First-principles data

InNb₂Hf (space group P4/mmm) / r²SCAN / number of 5d electrons per hafnium atom in filled states: 3.0 / centre of gravity of the occupied Hf 5d states with respect to the Fermi energy: -1.82 eV / number of 4d electrons per niobium atom in filled states: 4.3 / centre of gravity of the occupied Nb 4d states with respect to the Fermi energy: -1.64 eV / number of 5s electrons per indium atom in filled states: 1.0 / centre of gravity of the occupied In 5s states with respect to the Fermi energy: -6.57 eV
OsTlRbCl₆ (space group C2) / r2SCAN+rVV10 / average electron effective mass: 47.00 m0
Al₃La₅ (space group I4/mcm) / r²SCAN / average atomic basin volume of lanthanum from Bader analysis: 28.1 Å³ / average atomic basin volume of aluminum from Bader analysis: 34.3 Å³
chrysoberyl-type beryllium chromite / r2SCAN+U / computed logarithmic volume derivative of the minimum direct bandgap: -2.06 eV / volume dependence of the magnetic moment, ∂ln m/∂ln V: 0.24 / bulk modulus (K): 221 GPa
Rb3AgF7 (space group P4/mbm) / r²SCAN / mean Bader charge on rubidium atoms: 0.92 e / mean Bader charge on silver atoms: 1.76 e / mean Bader charge on fluorine atoms: -0.65 e
C9H9N3O4 (space group P-1) / HSE / computed Eg (direct): 5.10 eV / bandgap calculated with spin–orbit coupling (SOC): 5.01 eV
PuNpLi₂Br₈ (space group P1̄) / r2SCAN+rVV10 / m*_DOS (electrons): 10 m0 / effective density of states in the conduction band at 300 K: 8.1e+20 cm⁻³ / energy offset of the next same-spin conduction band: 0.00 eV / energy of the opposite-spin conduction band minimum above the CBM: 1.68 eV / hole mass: 13 m0 / density of states effective mass of holes: 5.3 m0
AlSr₂Ba (space group P4/mmm) / r²SCAN / plasma frequency: 2.86 eV / √⟨v_F²⟩: 4.77 ×10⁵ m/s / resistivity–mean free path product (ρλ): 30.6 ×10⁻¹⁶ Ω m² / lowest free-carrier plasma energy: 0.49 eV / maximum plasma frequency: 3.48 eV / ρλ product along the best axis: 20.7 ×10⁻¹⁶ Ω m²